{"formula": "amorphous SiO2 surface bearing 4.1 OH per square nanometre", "case": "etch step (*O)3Si(OH) + HF(g) + H2O(g) → (*O)2SiF(OH) + *OH + H2O(g) (HF breaking the Si-O back bond, with H2O as the proton's relay), 1.45 nm² cell, Si site starting with 1.59, 1.61, 1.64 and 1.65 Å bonds to O", "xc": "r2SCAN+rVV10", "remark": "this method missed its lab check on barriers; one patch of a glass that a learned potential made; one site of one small amorphous model; the surface is metastable, as it has a lower form", "activation barrier relative to the adsorbed state [eV]": 0.91, "transition state energy with respect to the separated reactants [eV]": -0.50, "transition-state energy relative to the adsorbed products [eV]": 1.42}
{"formula": "2×1-reconstructed Si(100) with both atoms of each dimer terminated by one Cl apiece", "case": "reaction BuSH → SBu* + H* (by S-H scission, opening one of the surface's Si-Si bonds; BuSH = butanethiol), 1.18 nm² of surface per supercell", "xc": "HSE06-D3(BJ)//r2SCAN+rVV10", "remark": "r2SCAN+rVV10 missed its lab check on barriers", "activation energy from the adsorbed state [eV]": 1.49, "E_TS relative to the separated reactants [eV]": 1.10}